First-principles data

low-density a-InGaZnO4 (ρ = 5.53 g/cm³), O atom (neighbours Ga at 1.84 Å (which has 4 O), Ga at 1.84 Å (4 O), Zn at 1.93 Å (4 O)), sample 3, generated by quenching, no defect introduced, smeared by 1 eV, energy axis anchored to the peak position measured for ZnO by r2SCAN with half a core hole (remark: not checked against measurements; a learned potential made the glass) → peak cross-section of the O K-edge absorption (1st of 4 peaks) 1.26 Mb, peak cross-section of the O K-edge absorption (2nd of 4 peaks) 1.00 Mb, peak cross-section of the O K-edge absorption (3rd of 4 peaks) 0.66 Mb, peak cross-section of the O K-edge absorption (4th of 4 peaks) 0.54 Mb